compound; space group; system; method; remark; calculated band gap [eV]; expt.
cerium nickel oxide CeNiO3; R-3c; -; PBEsol+U; "not the ground state; doubtful"; 0.00; -
strontium copper silicide Sr2CuSi; R3m; constrained to the Sr2CuGa lattice; DFT (LDA); -; 0.00; -
Cs2HgGeSe4; I-42m; ε_[110] = -1.2%, uniaxial; r²SCAN50+SOC; -; 4.72; -
w-boron nitride; P6_3mc; -; DFT-HSE06; -; 6.53; BN (h-BN, P63/mmc): band gap = 6.1 eV
β-cristobalite silica; I-42d; ε_[110] = +1%, uniaxial; DFT-r2SCAN; -; 6.48; unstrained SiO2 (α-quartz, P3121): band gap = 8.9 eV
CaP2O6; C2/m; -; DD-RSH-CAM+SOC; -; 9.77; -
B2 VRu; Pm-3m; +2% (110) biaxial strain; DFT-HSE06; -; 0.00; unstrained VRu (CsCl type, Pm-3m): band gap = 0 eV (a metal, no gap)
strontium calcium arsenide SrCa2As2; P-3m1; -; DFT-r2SCAN; -; 1.90; -
HfTaCSb; P6_3mc; constrained to the HfZrCSb lattice; r²SCAN+rVV10; -; 0.00; -
hafnium aluminum boride Hf3Al2B4; R32; ε_[1-100] = +0.8%, uniaxial; HISS; -; 0.00; -
Mg-Ti-Ru compound MgTiRu2; P4/mmm; constrained to the MgVRu2 lattice; DFT-HSE06; -; 0.00; -
Zr-Pd-Al compound Zr2PdAl3; R-3m; uniaxial [1-100] strain of +3%, laterally clamped; DFT-HSE06; -; 0.00; -